Computed values

According to r2SCAN+U, the iron chromium oxide FeCr2O7 (P1) has an energy of formation of -1.62 eV per atom.
At the r2SCAN+rVV10 level, Al2BiAs (I-42d) shows an energy of formation of -0.26 eV per atom.